At the PBE level, zinc-blende boron antimonide shows an incompressibility of 98 GPa.

At the PBEsol level, intermetallic Mo₃Ni in Pm3̄m, no. 221 shows an incompressibility of 264 GPa.